formula & space group & theory & ΔE$_{f}$ [eV per atom] \\
\hline
ScHfRh$_{2}$ & #225 & r2SCAN meta-GGA & -0.99 \\